Calculated properties

We ran r2SCAN+rVV10 with HSE06 band edges on the monoclinic ScAl$_{3}$N$_{4}$ (010) [wurtzite (11-20)]/rhombohedral Ga$_{2}$O$_{3}$ (01$\bar{1}$2) heterojunction and found that its valence band offset E$_{v}$(ScAl$_{3}$N$_{4}$) − E$_{v}$(Ga$_{2}$O$_{3}$) is 1.16 eV and its conduction band offset E$_{c}$(ScAl$_{3}$N$_{4}$) − E$_{c}$(Ga$_{2}$O$_{3}$) is 1.57 eV.